Simulation summary

[r2SCAN meta-GGA] MgCo₆AsP₃ (space group Amm2): first-neighbor distance r(Co–P) = 2.17 Å, first-neighbor distance r(Co–As) = 2.26 Å, first-neighbor distance r(Mg–P) = 2.67 Å
[r2SCAN+rVV10] BiAs3 (space group Pmm2): minimum As–As interatomic distance = 2.52 Å, first-neighbor distance r(Bi–As) = 2.73 Å
[r2SCAN meta-GGA] SrY₂Mg (space group P4mm): first-neighbor distance r(Y–Mg) = 3.30 Å, minimum Y–Y interatomic distance = 3.55 Å, first-neighbor distance r(Sr–Mg) = 3.61 Å
[r2SCAN+rVV10] Li4IBr2Cl (space group Pmn21): first-neighbor distance r(Li–Cl) = 2.36 Å, first-neighbor distance r(Li–Br) = 2.51 Å, first-neighbor distance r(Li–I) = 2.74 Å
[r2SCAN+U] CoP₂O₇ (space group P2₁): first-neighbor distance r(P–O) = 1.49 Å, first-neighbor distance r(Co–O) = 1.93 Å
[r2SCAN meta-GGA] Ba₄PaRu₃O₁₂ (space group Cm): first-neighbor distance r(Ru–O) = 1.98 Å, first-neighbor distance r(Pa–O) = 2.15 Å, first-neighbor distance r(Ba–O) = 2.74 Å
[r2SCAN meta-GGA] BaThN2 (space group P63/mmc): first-neighbor distance r(Th–N) = 2.51 Å, first-neighbor distance r(Ba–N) = 2.92 Å
[r2SCAN+rVV10] Rb₂K₅O₂Br₃ (space group I4/mmm): first-neighbor distance r(K–O) = 2.57 Å, first-neighbor distance r(Rb–O) = 2.65 Å, first-neighbor distance r(K–Br) = 3.49 Å
[r2SCAN meta-GGA] Mg₃Pt₂ (space group C2/m): first-neighbor distance r(Mg–Pt) = 2.64 Å, minimum Mg–Mg interatomic distance = 2.78 Å
[r2SCAN meta-GGA] Pd12ZnAl3 (space group P4/mmm): first-neighbor distance r(Pd–Al) = 2.71 Å, minimum Pd–Pd interatomic distance = 2.73 Å, first-neighbor distance r(Pd–Zn) = 2.74 Å
[r2SCAN meta-GGA] Ca2MgIn3 (space group Fmmm): first-neighbor distance r(Mg–In) = 2.84 Å, first-neighbor distance r(Ca–In) = 3.42 Å
[r2SCAN+rVV10] Cs₃Ag₂PuBr₉ (space group P3̄m1): first-neighbor distance r(Ag–Br) = 2.69 Å, first-neighbor distance r(Pu–Br) = 2.78 Å, first-neighbor distance r(Cs–Br) = 3.73 Å
[r2SCAN meta-GGA] ytterbium thioaluminate (YbAl₂S₄) (space group Cccm): first-neighbor distance r(Al–S) = 2.24 Å, first-neighbor distance r(Yb–S) = 2.99 Å
[r2SCAN+rVV10] Y₆ZnTe₅ (space group C2/m): first-neighbor distance r(Y–Zn) = 2.82 Å, first-neighbor distance r(Y–Te) = 3.07 Å
[r2SCAN meta-GGA] LaPt₄Al (space group Cmmm): first-neighbor distance r(Pt–Al) = 2.62 Å, first-neighbor distance r(La–Pt) = 3.00 Å
[r2SCAN meta-GGA] Pd2PtAu8 (space group C2/m): first-neighbor distance r(Pd–Au) = 2.83 Å, minimum Au–Au interatomic distance = 2.85 Å, first-neighbor distance r(Pt–Au) = 2.86 Å